Crystal, Space group, Case, Theory, Remark, Result
In3GaAl3N7, R3m, "neutral In interstitial, 42-atom cell", DFT-LDA, doubtful, M_tot per cell 0.000 μ_B; largest single-site spin moment (m_max) 0.000 μ_B
ScCuAlIn, Pmmm, -, HSE, -, computed band gap Eg 0.00 eV
hexagonal WC, P-6m2, "Se substituting for C, 1 in 18", r²SCAN, -, density of states within about 0.4 eV of the Fermi energy 0.112 states/eV per atom
Ti6In2N, Fm-3m, "(111) surface plane, d_slab = 19.1 Å", vdW-DF2, doubtful: it includes the strain energy of another functional's geometry, E_surf 1.42 J m⁻²
ordered Bi2Te0.5Se1.5S, Cm, -, rev-vdW-DF2, -, mixing energy relative to Bi2Te2S and Bi2Se2S in the C2/m structure 2.622 meV atom⁻¹
Pt3Ag7, Pmm2, "(110) surface plane, d_slab = 9.2 Å", r²SCAN, -, E_surf 1.09 J m⁻²
HfTi6Sn4, R-3m, "neutral Hf vacancy, 44-atom supercell", r²SCAN, -, density of states within about 0.4 eV of the Fermi energy 1.020 states/eV per atom
Co2AgZn9, P4/mmm, "neutral antisite Co on the Zn sublattice (site 1 of 4), vs. pure elements, 48 atoms/cell", PET-OMat-S (machine-learned potential), -, formation energy E_f 0.49 eV
magnesium telluride, P42/mnm, "(100) surface plane, d_slab = 7.8 Å", HSE, -, E_surf 0.08 J m⁻²
Ti2TaAl3, Cmmm, -, r²SCAN, -, average volume per atom 16.2 Å³ per atom
Eu2O2S, P-3m1, -, r²SCAN, -, density of states within about 0.4 eV of the Fermi energy 0.703 states/eV per atom; spin polarization near the Fermi level 98.20 %; largest single-site spin moment (m_max) 6.101 μ_B
Pt6Ni5P, Immm, "(001) surface plane, d_slab = 11.5 Å", HSE12s, -, computed band gap Eg 0.00 eV